{"formula": "AlH(CH3)* → AlH* + CH3* on Al/Sc-terminated Al3Sc(111)", "xc": "rev-vdW-DF2", "Al-C distance in the transition state (breaking bond) [Å]": 2.21, "magnitude of the transition state's imaginary frequency (rigid slab) [cm-1]": 49, "zero-point correction to the forward barrier [eV]": -0.05}
{"formula": "the reaction Al(N(CH3)2)(C2H5)2* → Al(N(CH3)2)(C2H5)* + C2H5* on Al-terminated Al3Ti(110)", "xc": "rev-vdW-DF2", "remark": "the saddle is mainly another motion than the bond's breaking", "Al-C distance in the transition state (breaking bond) [Å]": 2.13, "magnitude of the transition state's imaginary frequency (rigid slab) [cm-1]": 65, "net Bader charge on the adsorbate in the transition state [e]": -0.73, "zero-point correction to the forward barrier [eV]": 0.01}
{"formula": "Al(CH3)3Cl* → Al(CH3)2Cl* + CH3* on Al/Rh-terminated RhAl(110)", "xc": "rev-vdW-DF2", "Al-C distance in the transition state (breaking bond) [Å]": 2.95, "magnitude of the transition state's imaginary frequency (rigid slab) [cm-1]": 31, "net Bader charge on the adsorbate in the transition state [e]": -0.50, "zero-point correction to the forward barrier [eV]": 0.00}